DFT results

With PET-OMAD-S+D3(BJ) (machine-learned potential), we obtain for LiBiCl4 (C2/m) a mean atomic volume of 23.9 Å³ per atom.
Calculations on a (10-10)-oriented LaPd2In surface (P6_3/mmc) (d_slab = 12.0 Å) with r2SCAN meta-GGA yield a calculated band gap Eg of 0.00 eV.
With DFT (PBE), we obtain for neutral B_i in Ti3O (P-31c) (Ti-rich limit, 48-atom supercell) a formation enthalpy of -0.55 eV.
When AlN (P63mc) is measured, the band gap is 6.23 eV (wurtzite, direct). With DFT (PBEsol), we obtain for w-aluminum nitride a calculated largest energy gap near the Fermi level of 4.076 eV and a calculated HOMO-LUMO gap of 4.076 eV.